DFT results

r2SCAN gives an added oxygen atom in amorphous W$_{2}$N (arithmetic mean over the sampled cells, lowest-energy position) (remark: a learned potential made the glass) a distance from O to the nearest host atom of 2.01 Å and a coordination number of O of 4. r2SCAN gives an extra O atom in amorphous Ti35Al15N50 (mean over cells, at the most stable site) (remark: a most stable site has a host atom moved to another place, and a lower one may have been missed; a learned potential made the glass) a distance from O to the nearest host atom of 1.80 Å and a coordination number of O of 4. r2SCAN gives an extra O atom in amorphous TaC (mean over cells, at the highest saddle of the easiest endless path) (remark: a learned potential made the glass) a distance from O to the nearest host atom of 1.93 Å and a coordination number of O of 2.7.